Calculated properties

Q: What does DFT-r2SCAN give for the recoil ejection of Cu from the surface of uncovered Cu(110) substrate (kick along the outward normal to the Cu atom, which has 7 Cu-Cu bonds to the surface and is outermost, 0.72 nm² cell at 0 K)?
A: The mean length of its Cu-Cu bonds to the surface (before the kick) is 2.48 Å, the Bader charge of the kicked Cu (before the kick) is -0.01 e and the mean Bader charge of the Cu bonded to it (before the kick) is -0.01 e.